Computed values

[PBEsol] CoAu3Cu2Sn6 (space group P-3m1), (10-10) surface, 3.6 Å film: average distance from each atom to its closest neighbor = 2.624 Å, slab thickness d between the centres of the outermost atoms = 2.389 Å, closest atom–atom distance = 2.525 Å
[rev-vdW-DF2] CdI2-type tin diselenide: directional harmonic mean hole mass ⟨1/m_h*⟩⁻¹ = 0.587 m₀
[HSE06] ScHO2 (space group Cmc2_1), nanosheet, layer count 2: ionization energy = 6.3 eV
[PBE] hafnium germanate (space group Cmmm), (100) face, t_film = 16.5 Å: calculated band gap E_g = 0.9 eV